Calculated properties

TaCo6Al (#187), point defect Ta_Co^{0} (site 2 of 2), 24-atom cell, from the pure elements / r2SCAN+rVV10 (remark: doubtful: it includes the strain energy of another functional's geometry) / defect formation enthalpy ΔH_f: 0.40 eV
YRu2Ga2B (#123), point defect Ru_Ga^{0}, 24-atom cell, from the pure elements / OFR2 (remark: doubtful: it includes the strain energy of another functional's geometry) / defect formation enthalpy ΔH_f: 2.22 eV
YNi4Cu8 (#12), point defect V_Cu^{0} (10-fold site), 26-atom cell, from the pure elements / OFR2 (remark: doubtful: it includes the strain energy of another functional's geometry) / defect formation enthalpy ΔH_f: 1.36 eV
ZrSnSe4 (Pmn21), sheet, 1 layer / optB88-vdW / work function: 6.12 eV
(1 1 0) CsCl-type RhZn surface, 10.5 Å film / hybrid DFT (HSE06) / computed bandgap energy: 0.00 eV
CaMgYZn, (110) thin film, about 10 Å thick / DFT (PBEsol) / a-axis lattice constant: 5.068 Å / lattice constant b: 7.936 Å / average nearest-neighbor distance ⟨d_NN⟩: 3.024 Å / thickness t measured between outermost atomic centres: 8.002 Å
Mg2TiO4 (P4122), Mn substituting for Ti, 1 in 4 / DFT (PBEsol) / computed widest DOS gap near the Fermi level E_F: 2.218 eV / computed E_LUMO − E_HOMO: 2.218 eV
ScZr4 (#12), point defect Sc_Zr^{0}, 30-atom cell / DFT (r2SCAN) / mean outward NN displacement Δr around the defect: 0.023 Å / displacement d_max of the most displaced host atom: 0.043 Å